In17Mo2O36RuW (P1, triclinic) | r2SCAN | maximum atomic magnetic moment μ_max 2.12 μB | spontaneous magnetization 0.08 T
Al2Cu7O10 (C2/m, monoclinic) | r2SCANh | maximum atomic magnetic moment μ_max 0.69 μB | spontaneous magnetization 0.06 T | energy advantage of parallel spin alignment over the best alternative arrangement -24 meV per magnetic atom
As8Bi22LaMoSe24 (P1, triclinic) | r2SCAN+rVV10 (remark: the magnetic order is undecided) | maximum atomic magnetic moment μ_max 2.10 μB | spontaneous magnetization 0.02 T | energy advantage of parallel spin alignment over the best alternative arrangement -1 meV per magnetic atom
MnO48V16Zn7 (C2/m, monoclinic) | r2SCAN (remark: the magnetic order is undecided) | maximum atomic magnetic moment μ_max 3.91 μB | spontaneous magnetization 0.07 T | energy advantage of parallel spin alignment over the best alternative arrangement 0.0 meV per magnetic atom
Co2P (dicobalt phosphide) (P4/nmm, tetragonal) | r2SCAN | maximum atomic magnetic moment μ_max 1.09 μB | spontaneous magnetization 0.00 T | magnitude of the spin polarization at the Fermi level 0.00 % | energy advantage of parallel spin alignment over the best alternative arrangement -19.8 meV per magnetic atom
Mg11O21V10 (C2/m, monoclinic) | r2SCAN | maximum atomic magnetic moment μ_max 2.13 μB | spontaneous magnetization 0.00 T | energy advantage of parallel spin alignment over the best alternative arrangement -285 meV per magnetic atom
Ir16LiO48Y7 (P31m, trigonal) | r2SCAN (remark: the magnetic order is undecided) | maximum atomic magnetic moment μ_max 0.69 μB | spontaneous magnetization 0.03 T | energy advantage of parallel spin alignment over the best alternative arrangement -7 meV per magnetic atom
GeO32VW7Y7 (P1, triclinic) | r2SCAN+U (remark: the magnetic order is undecided) | maximum atomic magnetic moment μ_max 0.79 μB | spontaneous magnetization 0.16 T | energy advantage of parallel spin alignment over the best alternative arrangement 0.0 meV per magnetic atom